DFT results

Calculations on P on Si's site next to Sn on Si's site in α-quartz SiO2 (P3221) (charge +1, C1 symmetry) with RPBE at r2SCAN's lattice yield a mean distance from P to 4 O neighbours (for the defect's P) of 1.553 Å.